Computed values

DD-PBE0 gives an H-occupied O vacancy in amorphous In-Ti oxide with In:Ti = 5:1 (11 sampled sites that can trap electrons, Fermi level at the conduction band minimum) (remark: a learned potential made the glass; not checked against measurements; single trapped electrons weren't searched, and may be lower in hybrids) a share of sites most stable in charge state +1 of 100 %.